First-principles data

formula, system, theory, remark, result
amorphous SiO2 surface with an OH density of 4.1 nm⁻², "reaction MoF6 → MoF5* + F* at a full inhibitor layer of ethanol (bound by EtOH + OH* → C2H5O* + H2O; 3.4 per nm²), less one molecule per cell,, slab cell with a surface area of 1.45 nm²", optB88-vdW//r2SCAN+rVV10, not checked against measurements; one patch of a glass that a learned potential made; the slab has a lower form, transition-state energy (relative to the separated reactants) 0.51 eV; activation barrier (from the adsorbed state) 0.95 eV
amorphous Si3N4 with 4.3×10¹⁴ cm⁻² NH2 and 4.3×10¹⁴ cm⁻² NH, "reaction N-[C2H6ClSi]* + Ru(EtCp)2 → N-Ru(EtCp)* + [C2H6ClSi]EtCp (Ru(EtCp)2 = bis(ethylcyclopentadienyl)ruthenium) at a full inhibitor layer of dichlorodimethylsilane (bound by SiMe2Cl2 + H* → SiC2H6Cl* + HCl; 2.6 per nm²), slab cell with a surface area of 1.16 nm²", HSE06-D3(BJ)//r2SCAN+rVV10, "not checked against measurements; from a constrained structure, not a true saddle; its edge-sharing tetrahedra may be unusually reactive; one patch of a glass that a learned potential made; the slab has a lower form", transition-state energy (relative to the separated reactants) 5.53 eV; activation barrier (from the adsorbed state) 6.42 eV
clean Ru(0001), "reaction Hf(MeCp)2Me(OMe) → Hf(MeCp)2(OMe)* + Me* (Hf(MeCp)2Me(OMe) = methoxo(methyl)bis(methylcyclopentadienyl)hafnium) at a full inhibitor layer of bis(dimethylamino)dimethylsilane (bound by SiMe2(NMe2)2 → SiC6H17N2* + ½ H2; 1.9 per nm²), slab cell with a surface area of 1.57 nm²", optB88-vdW//r2SCAN+rVV10, "not checked against measurements; an unconfirmed saddle; the inhibitors move aside, over an unknown barrier", "transition-state energy (relative to the separated reactants) 0.76 eV; activation barrier (from the adsorbed state) 1.77 eV; shift of the transition-state energy by the inhibitor (inhibited less uninhibited surface, each at its best site) 2.07 eV"